Simulation summary

| Formula | Space group | Functional | Density [g/cm³] | Mean distance to the nearest neighbour [Å] | Lattice constant a [Å] | Lattice constant b [Å] | Lattice constant c [Å] | Β of the conventional cell [°] |
|---|---|---|---|---|---|---|---|---|
| Bi1 Na1 Se8 W2 | C2/m | HSE06 | 6.361 | 2.475 | 12.83 | 13.84 | 9.041 | 126.8 |
| Hg3Pb2S2Te3 | Cm | r²SCAN | 7.248 | 2.712 | 22.33 | 4.421 | 6.808 | 93.97 |